According to PBE0-D3(BJ)/SMD//B3LYP-D4, the transformation of Si(OH)$_{3}$(OCH$_{3}$) plus HF into CH$_{3}$OH plus SiF(OH)$_{3}$ under aqueous conditions (undissociated species, c = 1 mol/L, pure H2O as implicit solvent only) (remark: checked against only a few measurements; the continuum hydrates HF too weakly) has a Gibbs energy of reaction at 25 °C of -43.2 kJ/mol.
At the DFT-r2SCAN level, interstitial oxygen in amorphous indium gallium zinc oxide (In:Ga:Zn = 1:3:2) (site that forms a peroxide in charge state 0, with one O bonded to Ga at 1.96 Å and Zn at 2.13 Å and the other to Ga at 1.94 and 2.19 Å) (remark: a learned potential made the glass; not checked against measurements, and a related check on crystals missed; a single hole may be bound too weakly; one site in one model) shows an effective correlation energy U of -0.21 eV.
At the r2SCAN+rVV10 level, the 180° domain wall parallel to (11$\bar{2}$0) in GaP (wurtzite, P6_3mc) (armchair IDB, +3% biaxial strain in the c-plane) (remark: not checked against measurements; small changes of the gap are unreliable) shows a calculated band gap (of a single domain, on the supercell's k-mesh) of 1.2 eV, a calculated band gap (with the walls, on the supercell's k-mesh) of 1.1 eV, a valence band edge relative to a single domain's of 0.05 eV and a conduction band edge relative to a single domain's of -0.02 eV.
At the PBE0-D3(BJ)//ωB97X-D3(BJ) level, the loss of one Ir atom from Ir(CO) to give CO in the gas phase (remark: not checked against measurements) shows a bond dissociation energy at 0 K of 2.82 eV.
At the DFT-r2SCAN level, O vacancy near the amorphous HfO$_{2}$/amorphous Al$_{2}$O$_{3}$ interface (1.9 Å from interface 2 in a-Al$_{2}$O$_{3}$, coordinated by 3 Al and 1 Hf) (remark: one site in one model; a metastable level in HSE06; a nearby site is lower; a lower state of another sort isn't counted; not converged with the cell's size; a lower structure may be missing; the same calculation in HSE06 missed its lab check) shows a transition level above valence band of amorphous HfO2 (+2/+1) of 3.67 eV.
At the PBE0-D3(BJ)//ωB97X-D3(BJ) level, the gas-phase dissociative ionization e⁻ + InMe2(iPr) → InMe(iPr) + CH3⁺ + 2 e⁻ (remark: not checked against measurements) shows a thermochemical threshold energy at 0 K of 12.54 eV.
At the transition-state theory on ωB97M-V//r2SCAN+rVV10 level, the reaction [C2H3O2]* + Mo(cht)(CO)3 → [C2H3O2]Mo(cht)(CO)2* + CO (Mo(cht)(CO)3 = tricarbonyl(cycloheptatriene)molybdenum) at a full inhibitor layer of acetic acid (bound by AcOH + OH* → C2H3O2* + H2O; 3.4 per nm²) on a-SiO$_{2}$ (4.1 OH/nm²) (10 Pa gas pressure, 1.45 nm² cell) (remark: not checked against measurements; one patch of a glass that a learned potential made; the slab has a lower form; with estimated vibrations) shows a Arrhenius activation energy of desorption of the gaseous product (250 °C) of 0.17 eV and a log10 of the rate constant of desorption of the gaseous product in s⁻¹ (250 °C) of 12.0.
At the rev-vdW-DF2 level, Ge on S's site in free-standing monolayer 1T-HfS2 (remark: a shallow level, mostly set by the cell's size; depends on the cell's size; such values missed their lab check) shows a transition level above valence band (+2/+1) of 0.65 eV, a transition level below conduction band (+2/+1) of 0.57 eV and a transition level relative to the vacuum level (+2/+1) of -5.87 eV.